Calculated properties

With transition-state theory with Eckart tunneling on PW6B95-D3(BJ)//ωB97X-D3(BJ), we obtain for the gas-phase protonolysis Zr(N(CH3)2)4 + N2H4 → Zr(N(CH3)2)3(NH2NH) + HN(CH3)2 (remark: the same calculation in ωB97M-V missed its lab check on rates; overstated, as the saddle lies below the reactants) a log10(k∞/cm³ molecule⁻¹ s⁻¹) at 100 °C of -14.4, a log10(k∞/cm³ molecule⁻¹ s⁻¹) at 200 °C of -14.6, a log10(k∞/cm³ molecule⁻¹ s⁻¹) at 300 °C of -14.6 and a log10(k∞/cm³ molecule⁻¹ s⁻¹) at 400 °C of -14.6. Calculations on the homogeneous gas-phase protolytic reaction between SiCl4 and PH3 producing PH2SiCl3 and HCl with transition-state theory with Eckart tunneling on CCSD(T)//ωB97X-D3(BJ) (remark: the same calculation in ωB97M-V missed its lab check on rates) yield a log10(k∞/cm³ molecule⁻¹ s⁻¹) at 100 °C of -38.8, a log10(k∞/cm³ molecule⁻¹ s⁻¹) at 200 °C of -33.3, a log10(k∞/cm³ molecule⁻¹ s⁻¹) at 300 °C of -29.6 and a log10(k∞/cm³ molecule⁻¹ s⁻¹) at 400 °C of -27.1. Calculations on the gas-phase protolysis Cu(hfac)(cod) + HI → Cu(cod)I + Hhfac (Hhfac: hexafluoroacetylacetone (enol), cod: 1,5-cyclooctadiene, hfac: hexafluoroacetylacetonate) with transition-state theory with Eckart tunneling on r2SCAN-D4//ωB97X-D3(BJ) (remark: the same calculation in ωB97M-V missed its lab check on rates) yield a log10(k∞/cm³ molecule⁻¹ s⁻¹) at 100 °C of -16.2, a log10(k∞/cm³ molecule⁻¹ s⁻¹) at 200 °C of -15.7, a log10(k∞/cm³ molecule⁻¹ s⁻¹) at 300 °C of -15.3 and a log10(k∞/cm³ molecule⁻¹ s⁻¹) at 400 °C of -15.1. Calculations on the gas-phase abstraction IrH(CO)4 + Cl → Ir(CO)4 + HCl with transition-state theory with Eckart tunneling on ωB97M-V//ωB97X-D3(BJ) (remark: not checked against measurements; in ωB97M-V at 300 °C it's limited by collisions, so only an upper bound; overstated, as the saddle lies below the reactants; strong spin-orbit coupling is left out) yield a log10(k∞/cm³ molecule⁻¹ s⁻¹) at 100 °C of -9.4, a log10(k∞/cm³ molecule⁻¹ s⁻¹) at 200 °C of -9.4, a log10(k∞/cm³ molecule⁻¹ s⁻¹) at 300 °C of -9.3 and a log10(k∞/cm³ molecule⁻¹ s⁻¹) at 400 °C of -9.3. With transition-state theory with Eckart tunneling on PW6B95-D3(BJ)//ωB97X-D3(BJ), we obtain for the gas-phase protolysis SiH2I2 + CH3CH2OH → SiH2IOCH2CH3 + HI (remark: the same calculation in ωB97M-V missed its lab check on rates) a log10(k∞/cm³ molecule⁻¹ s⁻¹) at 100 °C of -18.4, a log10(k∞/cm³ molecule⁻¹ s⁻¹) at 200 °C of -17.7, a log10(k∞/cm³ molecule⁻¹ s⁻¹) at 300 °C of -17.2 and a log10(k∞/cm³ molecule⁻¹ s⁻¹) at 400 °C of -16.8. With transition-state theory with Eckart tunneling on r2SCAN-D4//ωB97X-D3(BJ), we obtain for the homogeneous gas-phase protolytic reaction between SnCl2 and CH3SH producing Sn(CH3S)Cl and HCl (remark: the same calculation in ωB97M-V missed its lab check on rates) a log10(k∞/cm³ molecule⁻¹ s⁻¹) at 100 °C of -14.8, a log10(k∞/cm³ molecule⁻¹ s⁻¹) at 200 °C of -14.4, a log10(k∞/cm³ molecule⁻¹ s⁻¹) at 300 °C of -14.3 and a log10(k∞/cm³ molecule⁻¹ s⁻¹) at 400 °C of -14.2. Calculations on gas-phase silyl group transfer between WO2Cl2 and SiHCl3 producing WO2(SiCl3)Cl and HCl with transition-state theory with Eckart tunneling on PBE0-D3(BJ)//ωB97X-D3(BJ) (remark: not checked against measurements) yield a log10(k∞/cm³ molecule⁻¹ s⁻¹) at 100 °C of -37.6, a log10(k∞/cm³ molecule⁻¹ s⁻¹) at 200 °C of -32.7, a log10(k∞/cm³ molecule⁻¹ s⁻¹) at 300 °C of -29.5 and a log10(k∞/cm³ molecule⁻¹ s⁻¹) at 400 °C of -27.3. Calculations on the gas-phase protonolysis Ti(CH3CH(CH3)O)4 + HCOOH → Ti(CH3CH(CH3)O)3(HCOO) + CH3CH(CH3)OH with transition-state theory with Eckart tunneling on r2SCAN-D4//ωB97X-D3(BJ) (remark: the same calculation in ωB97M-V missed its lab check on rates; overstated, as the saddle lies below the reactants) yield a log10(k∞/cm³ molecule⁻¹ s⁻¹) at 100 °C of -9.5, a log10(k∞/cm³ molecule⁻¹ s⁻¹) at 200 °C of -9.4, a log10(k∞/cm³ molecule⁻¹ s⁻¹) at 300 °C of -9.5 and a log10(k∞/cm³ molecule⁻¹ s⁻¹) at 400 °C of -9.9. Calculations on the gas-phase protolysis WCl5 + CH3CH2OH → W(CH3CH2O)Cl4 + HCl with transition-state theory with Eckart tunneling on PBE0-D3(BJ)//ωB97X-D3(BJ) (remark: the same calculation in ωB97M-V missed its lab check on rates; overstated, as the saddle lies below the reactants; strong spin-orbit coupling is left out) yield a log10(k∞/cm³ molecule⁻¹ s⁻¹) at 100 °C of -12.6, a log10(k∞/cm³ molecule⁻¹ s⁻¹) at 200 °C of -13.0, a log10(k∞/cm³ molecule⁻¹ s⁻¹) at 300 °C of -13.2 and a log10(k∞/cm³ molecule⁻¹ s⁻¹) at 400 °C of -13.4. Calculations on the gas-phase formation of Ti(CH3)Cl2I and SiH2ClI from Ti(CH3)Cl3 and SiH2I2 via ligand exchange with transition-state theory with Eckart tunneling on CCSD(T)//ωB97X-D3(BJ) (remark: not checked against measurements; its basis overbinds saddles with such heavy atoms, so the barrier is probably too low) yield a log10(k∞/cm³ molecule⁻¹ s⁻¹) at 100 °C of -28.5, a log10(k∞/cm³ molecule⁻¹ s⁻¹) at 200 °C of -25.7, a log10(k∞/cm³ molecule⁻¹ s⁻¹) at 300 °C of -23.9 and a log10(k∞/cm³ molecule⁻¹ s⁻¹) at 400 °C of -22.6. Calculations on the reaction of Rh(C5H7O2)(cod) with SiH2I2 in the gas phase to give Rh(cod)I and SiH2IOC(CH3)(CHC(CH3)(O)) (acac: acetylacetonate, cod: 1,5-cyclooctadiene) with transition-state theory with Eckart tunneling on ωB97M-V//ωB97X-D3(BJ) (remark: not checked against measurements) yield a log10(k∞/cm³ molecule⁻¹ s⁻¹) at 100 °C of -22.3, a log10(k∞/cm³ molecule⁻¹ s⁻¹) at 200 °C of -21.2, a log10(k∞/cm³ molecule⁻¹ s⁻¹) at 300 °C of -20.4 and a log10(k∞/cm³ molecule⁻¹ s⁻¹) at 400 °C of -19.9. With transition-state theory with Eckart tunneling on ωB97M-V//ωB97X-D3(BJ), we obtain for the gas-phase reaction Cu(Me-amd) + O → Cu(CH3NC(CH3)NCH2) + OH (Me-amd: N,N'-dimethylacetamidinate) (remark: not checked against measurements; in ωB97M-V at 300 °C it's limited by collisions, so only an upper bound; overstated, as the saddle lies below the reactants; the pair may be trapped as a complex) a log10(k∞/cm³ molecule⁻¹ s⁻¹) at 100 °C of -9.2, a log10(k∞/cm³ molecule⁻¹ s⁻¹) at 200 °C of -9.2, a log10(k∞/cm³ molecule⁻¹ s⁻¹) at 300 °C of -9.1 and a log10(k∞/cm³ molecule⁻¹ s⁻¹) at 400 °C of -9.1. Calculations on the gas-phase ligand exchange Cu(iPr-amd) + SiH2Cl2 → CuH + SiHCl2N(C(CH3)(NCH(CH3)2))(CH(CH3)2) (iPr-amd: N,N'-diisopropylacetamidinate) with transition-state theory with Eckart tunneling on PBE0-D3(BJ)//ωB97X-D3(BJ) (remark: not checked against measurements; overstated, as the saddle lies below the reactants) yield a log10(k∞/cm³ molecule⁻¹ s⁻¹) at 100 °C of -14.2, a log10(k∞/cm³ molecule⁻¹ s⁻¹) at 200 °C of -14.6, a log10(k∞/cm³ molecule⁻¹ s⁻¹) at 300 °C of -14.8 and a log10(k∞/cm³ molecule⁻¹ s⁻¹) at 400 °C of -15.0. Calculations on the gas-phase reaction of SnCl4 with CH3CH(CH3)OH to form Sn(CH3CH(CH3)O)Cl3 by proton transfer and HCl elimination with transition-state theory with Eckart tunneling on PBE0-D3(BJ)//ωB97X-D3(BJ) (remark: the same calculation in ωB97M-V missed its lab check on rates) yield a log10(k∞/cm³ molecule⁻¹ s⁻¹) at 100 °C of -20.1, a log10(k∞/cm³ molecule⁻¹ s⁻¹) at 200 °C of -19.1, a log10(k∞/cm³ molecule⁻¹ s⁻¹) at 300 °C of -18.3 and a log10(k∞/cm³ molecule⁻¹ s⁻¹) at 400 °C of -17.8. Calculations on the homogeneous gas-phase protolytic reaction between GeCl2F2 and HF producing GeClF3 and HCl with transition-state theory with Eckart tunneling on PBE0-D3(BJ)//ωB97X-D3(BJ) (remark: the same calculation in ωB97M-V missed its lab check on rates) yield a log10(k∞/cm³ molecule⁻¹ s⁻¹) at 100 °C of -25.9, a log10(k∞/cm³ molecule⁻¹ s⁻¹) at 200 °C of -23.2, a log10(k∞/cm³ molecule⁻¹ s⁻¹) at 300 °C of -21.4 and a log10(k∞/cm³ molecule⁻¹ s⁻¹) at 400 °C of -20.1. Calculations on the gas-phase formation of SnH2(CH3)2 and BH2CH3 from SnH(CH3)3 and BH3 via ligand exchange with transition-state theory with Eckart tunneling on ωB97M-V//ωB97X-D3(BJ) (remark: not checked against measurements) yield a log10(k∞/cm³ molecule⁻¹ s⁻¹) at 100 °C of -17.0, a log10(k∞/cm³ molecule⁻¹ s⁻¹) at 200 °C of -16.2, a log10(k∞/cm³ molecule⁻¹ s⁻¹) at 300 °C of -15.6 and a log10(k∞/cm³ molecule⁻¹ s⁻¹) at 400 °C of -15.2. Calculations on the gas-phase oxygen transfer Rh(acac) + N2O → RhO(acac) + N2 (acac: acetylacetonate) with transition-state theory with Eckart tunneling on ωB97M-V//ωB97X-D3(BJ) (remark: this method missed its lab check on rates; a ground state's spin is unsure; a lower saddle may exist; a far lower saddle may exist) yield a log10(k∞/cm³ molecule⁻¹ s⁻¹) at 100 °C of -16.2, a log10(k∞/cm³ molecule⁻¹ s⁻¹) at 200 °C of -15.7, a log10(k∞/cm³ molecule⁻¹ s⁻¹) at 300 °C of -15.4 and a log10(k∞/cm³ molecule⁻¹ s⁻¹) at 400 °C of -15.1. Calculations on the gas-phase abstraction Ru(EtCp)(dmpd) + F → Ru(cyclo[C(CHCH3)CHCHCHCH])(dmpd) + HF (dmpd: 2,4-dimethylpentadienyl) with transition-state theory with Eckart tunneling on PW6B95-D3(BJ)//ωB97X-D3(BJ) (remark: not checked against measurements; in ωB97M-V at 300 °C it's limited by collisions, so only an upper bound; overstated, as the saddle lies below the reactants) yield a log10(k∞/cm³ molecule⁻¹ s⁻¹) at 100 °C of -9.3, a log10(k∞/cm³ molecule⁻¹ s⁻¹) at 200 °C of -9.2, a log10(k∞/cm³ molecule⁻¹ s⁻¹) at 300 °C of -9.2 and a log10(k∞/cm³ molecule⁻¹ s⁻¹) at 400 °C of -9.2. Calculations on the gas-phase reaction of MoOCl3 with (CH3)2NNH2 giving MoO(CH3N(CH3)NH)Cl2 and HCl with transition-state theory with Eckart tunneling on PW6B95-D3(BJ)//ωB97X-D3(BJ) (remark: the same calculation in ωB97M-V missed its lab check on rates; overstated, as the saddle lies below the reactants) yield a log10(k∞/cm³ molecule⁻¹ s⁻¹) at 100 °C of -13.8, a log10(k∞/cm³ molecule⁻¹ s⁻¹) at 200 °C of -14.3, a log10(k∞/cm³ molecule⁻¹ s⁻¹) at 300 °C of -14.5 and a log10(k∞/cm³ molecule⁻¹ s⁻¹) at 400 °C of -14.7. Calculations on the gas-phase activation of CH4 by Ir(Me-amd)(CO)2 to give the oxidative addition product IrH(Me-amd)(CH3)(CO)2 (Me-amd: N,N'-dimethylacetamidinate) with transition-state theory with Eckart tunneling on PBE0-D3(BJ)//ωB97X-D3(BJ) (remark: the same calculation in ωB97M-V missed its lab check on rates; may be far slower at low pressure) yield a log10(k∞/cm³ molecule⁻¹ s⁻¹) at 100 °C of -33.2, a log10(k∞/cm³ molecule⁻¹ s⁻¹) at 200 °C of -28.9, a log10(k∞/cm³ molecule⁻¹ s⁻¹) at 300 °C of -26.0 and a log10(k∞/cm³ molecule⁻¹ s⁻¹) at 400 °C of -23.9. Calculations on the gas-phase abstraction Mo((CH3)3CN)2(N(CH3)2)2 + CH3 → Mo((CH3)3CN)2(CH3NCH2)(N(CH3)2) + CH4 with transition-state theory with Eckart tunneling on PBE0-D3(BJ)//ωB97X-D3(BJ) (remark: not checked against measurements) yield a log10(k∞/cm³ molecule⁻¹ s⁻¹) at 100 °C of -15.6, a log10(k∞/cm³ molecule⁻¹ s⁻¹) at 200 °C of -15.2, a log10(k∞/cm³ molecule⁻¹ s⁻¹) at 300 °C of -14.9 and a log10(k∞/cm³ molecule⁻¹ s⁻¹) at 400 °C of -14.7. With transition-state theory with Eckart tunneling on ωB97M-V//ωB97X-D3(BJ), we obtain for the gas-phase formation of BBr(CH3)2 and Al(CH3)2Br from BBr2CH3 and Al(CH3)3 via ligand exchange (remark: not checked against measurements; overstated, as the saddle lies below the reactants) a log10(k∞/cm³ molecule⁻¹ s⁻¹) at 100 °C of -14.8, a log10(k∞/cm³ molecule⁻¹ s⁻¹) at 200 °C of -14.8, a log10(k∞/cm³ molecule⁻¹ s⁻¹) at 300 °C of -14.8 and a log10(k∞/cm³ molecule⁻¹ s⁻¹) at 400 °C of -14.8. With transition-state theory with Eckart tunneling on ωB97M-V//ωB97X-D3(BJ), we obtain for the homogeneous gas-phase protolytic reaction between SiH3N(CH3)2 and PH3 producing PH2SiH3 and HN(CH3)2 (remark: this method missed its lab check on rates) a log10(k∞/cm³ molecule⁻¹ s⁻¹) at 100 °C of -32.7, a log10(k∞/cm³ molecule⁻¹ s⁻¹) at 200 °C of -28.7, a log10(k∞/cm³ molecule⁻¹ s⁻¹) at 300 °C of -26.0 and a log10(k∞/cm³ molecule⁻¹ s⁻¹) at 400 °C of -24.1. With transition-state theory with Eckart tunneling on ωB97M-V//ωB97X-D3(BJ), we obtain for the gas-phase oxidative addition Rh(C2H4)2(acac) + HF -> RhH(C2H4)2(acac)F (acac = acetylacetonate) (acac: acetylacetonate) (remark: this method missed its lab check on rates; may be far slower at low pressure) a log10(k∞/cm³ molecule⁻¹ s⁻¹) at 100 °C of -34.6, a log10(k∞/cm³ molecule⁻¹ s⁻¹) at 200 °C of -30.0, a log10(k∞/cm³ molecule⁻¹ s⁻¹) at 300 °C of -27.0 and a log10(k∞/cm³ molecule⁻¹ s⁻¹) at 400 °C of -24.8.